Calculated properties

r2SCAN+rVV10 gives a gain peak (mostly the antisymmetric Si-O stretch of O bonded to two Si) in the infrared difference spectrum (after less before, reacting groups only, field normal to the surface, 20 cm-1 line width) of the step O-SiH3* + H2O → O-SiH2(OH)* + H2 (earlier: SiH3(NiPr2) binds at O-H and loses NiPr2 as HNiPr2) on α-cristobalite SiO2(101) with 4.9 single silanols per nm² (1.6 nm² cell) (remark: such values missed their lab check in r2SCAN+rVV10; the product may have lower forms) a harmonic wavenumber of 1178 cm^-1.

r2SCAN+rVV10 gives the band of the Si-H stretch of SiH bonded to three Si (one mode per cell) at the reacting site after the step SiH2CH3* → SiH* + CH4(g) (at two bonded surface atoms (Si-SiH2CH3 and Si-H)) on otherwise H-covered Si(110) (1.3 nm² cell) (remark: the product may have lower forms) a harmonic wavenumber of 2160 cm^-1, a 0→1 transition wavenumber (Morse oscillator estimate) of 2081 cm^-1 and a harmonic frequency ω of the deuterated analog (D for H) of 1553 cm^-1.